Simulation summary

Rb2AuSbI6 (P4/mmm)
functional: MACE-MPA-0 (machine-learned potential)
Voigt–Reuss–Hill shear modulus: 5.96 GPa
Young's modulus (Voigt–Reuss–Hill average): 15.90 GPa
elastic constant C11: 46.68 GPa
elastic constant C12: 10.93 GPa
elastic constant C13: 11.24 GPa
elastic constant C33: 12.59 GPa

Hf2NbC2N (I4mm)
functional: PET-MAD-S 1.6 (machine-learned potential)
Voigt–Reuss–Hill shear modulus: 164.3 GPa
Young's modulus (Voigt–Reuss–Hill average): 400.5 GPa
elastic constant C11: 472.4 GPa
elastic constant C12: 187.6 GPa
elastic constant C13: 77.16 GPa
elastic constant C33: 509.8 GPa

WMoO4 (P2/c)
functional: MACE-MPA-0 (machine-learned potential)
remark: doubtful: it relaxed to a cell whose proportions differ from the given one's by over 8%
Voigt–Reuss–Hill shear modulus: 51.63 GPa
Young's modulus (Voigt–Reuss–Hill average): 141.5 GPa
Poisson's ratio (Hill): 0.370
vL (polycrystal): 5.722 km s⁻¹
polycrystalline shear wave velocity: 2.598 km s⁻¹
ΘD (elastic): 376.4 K

rocksalt MgSe (Fm-3m)
functional: PBEsol
Voigt–Reuss–Hill shear modulus: 44.67 GPa
Young's modulus (Voigt–Reuss–Hill average): 109.2 GPa
energy difference ΔE with respect to the wurtzite phase: -44.99 meV atom⁻¹
Poisson's ratio (Hill): 0.222
vL (polycrystal): 5.428 km s⁻¹

Ga3P2As (Imm2), constrained to the In3P2As lattice
functional: GFN1-xTB (tight binding)
Voigt–Reuss–Hill shear modulus: 25.95 GPa
Young's modulus (Voigt–Reuss–Hill average): 59.43 GPa
Poisson's ratio (Hill): 0.145
vL (polycrystal): 4.199 km s⁻¹
polycrystalline shear wave velocity: 2.706 km s⁻¹
ΘD (elastic): 294.7 K

SrCaH4 (Pmn21)
functional: PBEsol
Voigt–Reuss–Hill shear modulus: 28.75 GPa
Young's modulus (Voigt–Reuss–Hill average): 70.91 GPa
Poisson's ratio (Hill): 0.233
vL (polycrystal): 5.394 km s⁻¹
polycrystalline shear wave velocity: 3.182 km s⁻¹

Ga2PAs (R3m), constrained to the In2PAs lattice
functional: GFN1-xTB (tight binding)
Voigt–Reuss–Hill shear modulus: 25.26 GPa
Young's modulus (Voigt–Reuss–Hill average): 58.07 GPa
elastic constant C11: 62.46 GPa
elastic constant C12: 11.80 GPa
elastic constant C13: 8.51 GPa
elastic constant C33: 65.96 GPa

SnSi5 (P3m1)
functional: PET-MAD-S 1.6 (machine-learned potential)
Voigt–Reuss–Hill shear modulus: 44.39 GPa
Young's modulus (Voigt–Reuss–Hill average): 111.4 GPa
elastic constant C11: 138.5 GPa
elastic constant C12: 46.07 GPa
elastic constant C13: 38.24 GPa
elastic constant C33: 160.4 GPa